First-principles data

InSbCl$_{6}$ (No. 143) / r²SCAN+rVV10 shifted to the HSE06 gap / direct absorption onset at α = 1 μm⁻¹ 3.95 eV / calculated onset energy in excess of the band gap E$_{g}$ 0.28 eV / direct absorption onset at α = 10 μm⁻¹ 4.08 eV / direct optical absorption coefficient α at λ = 589 nm 0.00 per μm / maximum theoretical PV efficiency for a 0.5-micrometer-thick absorber (direct absorption only) 0.0 %
BaNp(PO4)2 (C2/c) / r²SCAN shifted to the HSE06 gap / direct absorption onset at α = 1 μm⁻¹ 3.91 eV / calculated onset energy in excess of the band gap E$_{g}$ 0.06 eV / direct absorption onset at α = 10 μm⁻¹ 5.57 eV / direct optical absorption coefficient α at λ = 589 nm 0.00 per μm / maximum theoretical PV efficiency for a 0.5-micrometer-thick absorber (direct absorption only) 0.1 %
C10H10MnN8O6 (P-1) / r²SCAN+rVV10 shifted to the HSE06 gap / direct absorption onset at α = 1 μm⁻¹ 5.47 eV / calculated onset energy in excess of the band gap E$_{g}$ 1.21 eV / direct absorption onset at α = 10 μm⁻¹ 5.61 eV / direct optical absorption coefficient α at λ = 589 nm 0.00 per μm / maximum theoretical PV efficiency for a 0.5-micrometer-thick absorber (direct absorption only) 0.0 %
MnB$_{2}$O$_{4}$ (No. 15) / r²SCAN+U shifted to the HSE06 gap / direct absorption onset at α = 1 μm⁻¹ 6.04 eV / calculated onset energy in excess of the band gap E$_{g}$ 0.16 eV / direct absorption onset at α = 10 μm⁻¹ 7.26 eV / direct optical absorption coefficient α at λ = 589 nm 0.00 per μm / maximum theoretical PV efficiency for a 0.5-micrometer-thick absorber (direct absorption only) 0.0 %
lanthanum nickel oxide (La$_{2}$Ni$_{2}$O$_{5}$) (No. 84) / r²SCAN+U shifted to the HSE06 gap / direct absorption onset at α = 1 μm⁻¹ 3.39 eV / calculated onset energy in excess of the band gap E$_{g}$ 0.09 eV / direct absorption onset at α = 10 μm⁻¹ 3.75 eV / direct optical absorption coefficient α at λ = 589 nm 0.00 per μm / maximum theoretical PV efficiency for a 0.5-micrometer-thick absorber (direct absorption only) 1.7 %
C$_{4}$H$_{2}$P$_{2}$OCl$_{4}$ (No. 113) / r²SCAN+rVV10 shifted to the HSE06 gap / direct absorption onset at α = 1 μm⁻¹ 4.34 eV / calculated onset energy in excess of the band gap E$_{g}$ 0.07 eV / direct absorption onset at α = 10 μm⁻¹ 4.34 eV / direct optical absorption coefficient α at λ = 589 nm 0.00 per μm / maximum theoretical PV efficiency for a 0.5-micrometer-thick absorber (direct absorption only) 0.0 %
Eu2AtBr3 (P63mc) / r²SCAN+rVV10 shifted to the HSE06 gap / direct absorption onset at α = 1 μm⁻¹ 3.13 eV / calculated onset energy in excess of the band gap E$_{g}$ 0.04 eV / direct absorption onset at α = 10 μm⁻¹ 3.49 eV / direct optical absorption coefficient α at λ = 589 nm 0.00 per μm / maximum theoretical PV efficiency for a 0.5-micrometer-thick absorber (direct absorption only) 3.2 %
barium nickel vanadate (No. 148) / r²SCAN+U shifted to the HSE06 gap / direct absorption onset at α = 1 μm⁻¹ 4.20 eV / calculated onset energy in excess of the band gap E$_{g}$ 0.00 eV / direct absorption onset at α = 10 μm⁻¹ 4.57 eV / direct optical absorption coefficient α at λ = 589 nm 0.00 per μm / maximum theoretical PV efficiency for a 0.5-micrometer-thick absorber (direct absorption only) 0.0 %